Calculated properties

GFN1-xTB (tight binding) gives cubic GaN ((110) plane strained biaxially by +3%, remaining dimensions unchanged) an energy difference ΔE with respect to the unstrained lattice of 15.82 meV/atom and an avg. in-plane stress (+ = tension) of 6.085 GPa.
DFT-LDA gives ZnCdMgO₃ (P3m1, #156) (-2% equibiaxial strain in (11-20)) an energy difference ΔE with respect to the unstrained lattice of 7.939 meV/atom and an avg. in-plane stress (+ = tension) of -6.117 GPa.
PET-OMAD-S (machine-learned potential) gives β-tridymite SiO₂ (P6₃/mmc, #194) (ε_[11-20] = +1.2%, uniaxial) an energy difference ΔE with respect to the unstrained lattice of 1.095 meV/atom and an axial stress under uniaxial loading (tensile positive) of 1.707 GPa.
DFT-LDA gives ReCl6 (R-3) (-2% uniaxial strain along [0001]) (remark: doubtful) an energy difference ΔE with respect to the unstrained lattice of 1.553 meV/atom and an axial stress under uniaxial loading (tensile positive) of -1.225 GPa.
PBE+D3(BJ) gives InCuGeSe₄ (I-4, #82) ((001) plane strained biaxially by +2%, remaining dimensions unchanged) an energy difference ΔE with respect to the unstrained lattice of 4.667 meV/atom and an avg. in-plane stress (+ = tension) of 1.411 GPa.
GGA-PBE gives ScAlGa6O12 (P1) (+0.75% biaxial strain in the (001) plane) an energy difference ΔE with respect to the unstrained lattice of 0.975 meV/atom and an avg. in-plane stress (+ = tension) of 1.945 GPa.
GGA-PBEsol predicts that Ru₂ZrBa₃O₉ (P6₃/mmc, #194) (-2.4% equibiaxial strain in (0001)) (remark: doubtful) has an energy difference ΔE with respect to the unstrained lattice of 13.82 meV/atom.
GFN1-xTB (tight binding) gives V₃Ti₄N₇ (C2/m, #12) (ε_[100] = -1%, uniaxial) an energy difference ΔE with respect to the unstrained lattice of 0.726 meV/atom and an axial stress under uniaxial loading (tensile positive) of -2.337 GPa.